First-principles data

Q: What does HSE06 on r2SCAN geometries give for an H atom (of a hydroxyl; nearest O at 0.982 and 1.77 Å; its O has In at 2.20 Å (which has 6 O), In at 2.22 Å (6 O), In at 2.22 Å (6 O)) at interstitial H (charge +1; as a hydroxyl; nearest metals Zn at 2.4 Å, Zn at 2.4 Å, In at 2.7 Å, In at 2.7 Å and In at 2.7 Å) in low-density a-InGaZnO4 model with ρ = 5.24 g·cm⁻³ (remark: such values missed their lab check, which had only other elements; a learned potential made the glass)?
A: The quadrupole coupling C_Q of ²H is 0.234 MHz and the field-gradient asymmetry η is 0.04.

Task: estimate the r2SCAN on r2SCAN+rVV10 geometries result for one Kr atom in low-density amorphous SiO2 network (energetically preferred site in one glass model, centered 3.35 Å from the nearest atom of the unperturbed network, closest approach Kr–O at 3.38 Å) (remark: not checked against measurements; the glass is a bond-switching model).
Answer: solution energy (from the free gas, negative if bound) -0.08 eV